Q: What does DFT-r2SCAN give for DyNaF4 (Pnma)?
A: The E_form is -4.04 eV/atom.

Task: estimate the full matrix elements in PBEsol, on HSE06's bands result for rock-salt gallium nitride (Fm-3m).
Answer: hole mobility μh (full matrix elements) 92 cm² V⁻¹ s⁻¹